Q: What does MACE-MPA-0 (machine-learned potential) give for Y6MoO12 (R-3)?
A: The K0 is 136 GPa.

Q: What does BLYP give for LiCo2Sn (Fm-3m) (remark: doubtful: the average over energy may be far from the value at the Fermi level itself, and can even change the other way)?
A: The density of states within about 0.2 eV of the Fermi energy is 0.730 states/eV per atom.

Task: estimate the GFN1-xTB (tight binding) result for tetragonal Al4GaP5 (I-4m2) (biaxial ε∥ = +1%, (001) plane).
Answer: average volume per atom 22 A^3/atom

Task: estimate the DFT (LDA) result for monoclinic LiSbSe2 (Cm).
Answer: shortest Sb–neighbor distance in the first coordination shell 2.535 Å and distance from Sb to its farthest first-shell neighbor 3.119 Å